Simulation summary

| Compound | Space group | System | Functional | Remark | Result |
|---|---|---|---|---|---|
| 2H-AlN | - | B–N defect pair (B$_{Al}$–N$_{i}$), charge +2, spin 1/2, about Cs symmetry, nucleus: Al with 4 N at 1.85 to 2.09 Å, 2.98 Å from the atom with the most spin, mean of 2 alike | PBEsol on HSE06 geometries | - | quadrupole coupling eQVzz/h of ²⁷Al 12.6 MHz; net spin on the atom (in its Voronoi cell) 0.023 electrons |
| wurtzite GaN | - | As–B defect pair (As$_{N}$–B$_{Ga}$), net spin moment: 1 μB for charge +1, 0 μB for charge 0 | HSE06 hybrid DFT | such values missed their lab check | relaxation energy (charge +1, from the geometry of charge 0) 0.54 eV; Huang Rhys factor (charge +1, from the geometry of charge 0) 10; effective phonon energy (charge +1, along the +1/0 configuration coordinate) 46 meV; relaxation energy (charge 0, from the geometry of charge +1) 0.71 eV; Huang Rhys factor (charge 0, from the geometry of charge +1) 11; effective phonon energy (charge 0, along the +1/0 configuration coordinate) 59 meV |
| amorphous InZnO_x (In/Zn = 5/1) | - | O atom (bonded to 4 In at 2.09 to 2.51 Å), defect-free, melt-quenched sample 6 | LAK on r2SCAN geometries | such values missed their lab check; a learned potential made the glass | quadrupole coupling C_Q of ¹⁷O -3.05 MHz |
| Si | Fd-3m | O on Si's site at the 90° Shockley partial, Burgers vector 1/6⟨112⟩, line along ⟨110⟩, glide plane (111), core structure: glide set, with the double-period reconstruction, one defect per 15.4 Å of line | r2SCAN meta-GGA | this method missed its lab check | binding energy to the dislocation (positive if they attract, charge 0) 2.07 eV |
| Be-doped InAlP$_{2}$ (P-4m2, 6.25% of In sites substituted, 6.8×10²⁰ cm⁻³) | - | neutral dopants arranged periodically in an ordered alloy, fixed undoped r2SCAN cell, without spin-orbit interaction | HSE06 on r2SCAN geometries | this method missed its lab check | calculated change in the band gap on doping (between the host-like band edges) -0.018 eV |
| wurtzite-structure AlN containing 16.7 at.% zinc and 16.7 at.% zirconium relative to total cations | - | (0001)-oriented film at 0% epitaxial strain, biaxial, one Al$_{32}$Zn$_{8}$Zr$_{8}$N$_{48}$ special quasirandom structure, uniform switching through the hexagonal layered (h-BN-type) phase | r2SCAN+rVV10 | - | mean travel of the anions relative to the cations 1.138 Å; effective charge of an anion over its travel -2.97 e |
| rutile SnO2 | P42/mnm | In on Sn's site next to N on O's site, charge +3, C1 symmetry, local vibrational mode: the 2nd highest of 2 found about its light atoms, an asymmetric O-N-O stretch | HSE06 at r2SCAN's lattice | its lab check passed, but had no case like this | harmonic wavenumber 966 cm-1 |
| V_O–H pair near the HfO$_{2}$/GaN(0001) heterointerface | - | 0.8 Å from the Ga-face GaN (0001) interface (interface 1) into the amorphous HfO$_{2}$ | HSE06 hybrid DFT | one site in one model; includes a wider rearrangement of the stack; a lower structure may be missing; not checked against measurements | binding energy (positive if bound) relative to a free H atom (Fermi level at mid-gap of GaN) 3.14 eV |
| H-adatom-decorated Cr_Mo in isolated 1L 2H-MoTe$_{2}$ | - | - | r2SCAN+rVV10+SOC | the same atoms are lower as another defect; such values missed their lab check | transition level above valence band (-1/-2) 1.39 eV; transition level below conduction band (-1/-2) -0.35 eV; transition level relative to the vacuum level (-1/-2) -3.56 eV |
| otherwise unpassivated Ge(001)-(2×1) | - | reaction AsH* → As* + H* (decomposition of an adsorbed fragment; the group's H moves to a surface Ge atom that is three or more bonds from its site) bridging neighbouring atoms of two dimers in one row (Ge and Ge), periodic surface cell, 2.56 nm² | r2SCAN+rVV10 | its electronic state is in doubt; other bonds change too; the surface rearranged as it relaxed | H-Ge distance at the transition state (a bond that the reaction forms) 1.88 Å; As-H distance at the transition state (a bond that the reaction breaks) 1.92 Å; lower bound on the transition state's imaginary frequency 903 cm-1 |
| orthorhombic RhSi | Pnma, orthorhombic | Mn interstitial defect (Mn$_{i}$) | PBEsol on r2SCAN geometries | not checked against measurements | solution energy (against bulk Mn) 2.80 eV |
| OH-terminated α-cristobalite SiO$_{2}$(101) bearing 4.9 single Si–OH groups per square nanometer | - | C atom (bonded to 3 H and In; one of 2 alike) of intact adsorbed InMe2(OiPr), 0.61 nm⁻² coverage | HSE06 ΔSCF on r2SCAN+rVV10 geometries | not checked against measurements; at best metastable, as a reacted form is lower | core-level C 1s binding-energy shift (relative to C bonded to 3 H and In in gaseous InMe2(OiPr)) -0.48 eV |
| 4H-SiC | - | Si-site Ir (Ir$_{Si}$), 4H polytype, charge -1, spin 1, on the hexagonal site of Si, about Cs symmetry, nucleus: Ir with 4 C at 2.01 to 2.08 Å, part of the defect and with the most spin | r2SCAN on HSE06 geometries | transition-metal guests' couplings missed their lab check; the ground state is unsure; the orbital term is left out, and may be large; the isotropic part lacks core polarization; in a test radical the isotropic part was over 25% off the all-electron value | axial ¹⁹³Ir hyperfine coupling b (A∥ = a + 2b) -12.4 MHz |
| adsorbed HCOO on Ir(111) (cyclopentadienyl precoverage 1.9 nm⁻²) | - | cell cross-section 1.61 nm^2 | rev-vdW-DF2 | this method missed its lab check on clean surfaces; the layer has a lower arrangement that the search missed | formation energy (against H2O(g), CH4(g) and H2(g)) 1.15 eV |
| a shorted capacitor of wurtzite Al0.75Sc0.25N (0001) between V(110) electrodes | - | 8 cation planes thick, ordered alloy with zigzag chains of the rarer cation, bcc V strained to fit the film, single domain | RPBE on r2SCAN+rVV10 geometries | the same calculation in r2SCAN+rVV10 missed its lab check; the electrode is strained by up to 5.3%; an interface reacted; includes any change in the interface's bonding | change in the electron barrier on polarization switching (pointing away from the electrode minus toward it) -0.54 eV |
| hexagonal La2O3 | P-3m1 | Al on La's site next to Y on La's site, charge -1, spin 1/2, about Cs symmetry, nucleus: La with 7 O at 2.37 to 2.82 Å, 5.21 Å from the atom with the most spin | r2SCAN on HSE06 geometries | - | net spin on the atom (in its Voronoi cell) 0.063 electrons |
| hydroxylated α-Al$_{2}$O$_{3}$(0001) surface with 15.3 bridging OH groups per nm² | - | surface O atom (bonded to H and 2 Al, and to Al of the adsorbate; donating 2 H bonds to O; level with the adsorbate-free surface's top heavy atom; one of 2 alike) beside the adsorbed product of the step O-AlMe2* → O-Al(CH2)* + CH4 (earlier: AlMe3 monomer binds at O-H and loses Me as CH4), 0.73 nm⁻² coverage | r2SCAN ΔSCF on r2SCAN+rVV10 geometries | its lab check passed, but had no case like this; the product may have lower forms | core-level O 1s binding energy (from the vacuum level of the adsorbate-free surface, calibrated to one measured line) 536.07 eV; core-level O 1s binding-energy shift (relative to the substrate's own line) 1.83 eV; initial-state part of the O 1s shift (relative to the substrate's own line) 1.18 eV; final-state (screening) part of the O 1s shift (relative to the substrate's own line) 0.65 eV |
| HfO$_{2}$:(La,Mo) in the polar Pca2₁ phase, on 12.5% and 6.25% of cation sites respectively | - | no applied stress, random alloy modelled by one Hf$_{26}$La$_{4}$Mo$_{2}$O$_{64}$ SQS, single-domain, axis convention: 1 the longest axis, 3 parallel to P on the fluorite-referenced branch | DFT-LDA | not checked against measurements; uncertain, as one strain is very soft | piezoelectric constant d33 -4.1 pm/V; piezoelectric constant d31 -3.5 pm/V; piezoelectric constant d32 -0.3 pm/V; piezoelectric constant d15 -1.3 pm/V; piezoelectric constant d24 10.3 pm/V |
| O-atom transfer RuCl₂(CO)₂(g) + N₂O(g) → RuOCl₂(CO)₂(g) + N₂(g) | - | - | transition-state theory with Eckart tunneling on CCSD(T)//ωB97X-D3(BJ) | the same calculation in ωB97M-V missed its lab check on rates; a far lower saddle may exist; its basis overbinds saddles with such heavy atoms, so the barrier is probably too low | log10 of the rate constant in cm³ molecule⁻¹ s⁻¹ (100 °C, high-pressure limit) -22.0; log10 of the rate constant in cm³ molecule⁻¹ s⁻¹ (200 °C, high-pressure limit) -20.1; log10 of the rate constant in cm³ molecule⁻¹ s⁻¹ (300 °C, high-pressure limit) -18.8; log10 of the rate constant in cm³ molecule⁻¹ s⁻¹ (400 °C, high-pressure limit) -17.9 |
| F⁻ binding to [HfF$_{3}$(H$_{2}$O)$_{5}$]⁺ in water (giving [HfF$_{4}$(H$_{2}$O)$_{4}$] + H$_{2}$O) | - | - | ωB97M-V/C-PCM//B3LYP-D4 with no outer waters | the same calculation in ωB97M-V/SMD missed its lab check; a structure keeps a stray imaginary mode | log10 of the binding constant at 25 °C 22.4 |
| decomposition of SiCl$_{2}$F* into SiClF* and Cl* over Si/Ti-terminated TiSi$_{2}$(131) in the C54 phase (lattice constants ordered a < b < c) | - | - | r2SCAN+rVV10//rev-vdW-DF2 | the same calculation in rev-vdW-DF2 missed its lab check | activation barrier from the adsorbed reactant 0.12 eV |
| the reaction Sc(MeCp)3* → Sc(MeCp)2* + (MeCp)* on Al/Sc-terminated Al3Sc(111) precovered with 2.0 (MeCp) per nm² | - | 2.03 nm² cell | harmonic transition-state theory on r2SCAN+rVV10//rev-vdW-DF2 | the same calculation in rev-vdW-DF2 missed its lab check on clean surfaces' barriers; the barrier may be too high, as the path starts above the reactants' lowest state; the surface itself rearranges; the layer rearranges into a higher form than its reference, and a lower one may exist; any barrier to entering the layer is left out; no saddle, and the path may rise further; may be too fast, as any rise to the separated fragments isn't counted | log10 of the reaction probability per collision from the gas (300 °C, if the layer doesn't block it) -3.4 |
| the (0001) surface of wurtzite (P63mc) ZnO | - | with water at a chemical potential of -1.0 eV from a free molecule's energy at 0 K, lowest termination found, mean of both sides, with OH⁻ added on the polarization's positive face and H⁺ added on its negative one | r2SCAN+rVV10 | this method missed its lab check | surface energy 1.06 J/m² |
| one H2O molecule on free-standing graphene with a trivacancy | - | - | HSE06-D3(BJ) on r2SCAN+rVV10 geometries | r2SCAN+rVV10 missed its lab check on the few such cases measured; the molecule can also react with the sheet | adsorption energy (in its physisorption well, negative if bound) -0.153 eV |